At the DFT (PBE) level, trigonal Hg2Zn2S3Se (space group P3m1) shows an E_form of -0.41 eV per atom.
At the DFT (PBE) level, tetragonal SrCaF4 (space group P4/mmm) shows an E_form of -3.92 eV per atom.
According to DFT (PBE), rhombohedral GaAlO3 (space group R3m) has an E_form of -2.35 eV per atom.
According to DFT (r2SCAN), tetragonal Sr2TiRuO6 (space group P4/mmm) (remark: doubtful: it includes the strain energy of another functional's geometry) has an E_form of -2.77 eV per atom.
According to r2SCAN+rVV10, WMoSe2Te2 (space group P-6m2) (remark: doubtful: it includes the strain energy of another functional's geometry) has an E_form of -0.38 eV per atom.
At the DFT (r2SCAN) level, orthorhombic magnesium fluoride (space group Imma) (starting space group Imma) (remark: doubtful: it includes the strain energy of another functional's geometry) shows an E_form of -3.66 eV per atom. Measurements on MgF2 (sellaite, P42/mnm) find a formation enthalpy of -3.807 eV/atom (298 K).
At the DFT (PBE) level, monoclinic TaW2Ge3Si3 (space group Cm) (remark: doubtful: it includes the strain energy of another functional's geometry) shows an E_form of -0.16 eV per atom.
At the DFT-LDA level, Ti3Ge3S2O2 (space group C2) (remark: doubtful: it includes the strain energy of another functional's geometry) shows an E_form of -1.16 eV per atom.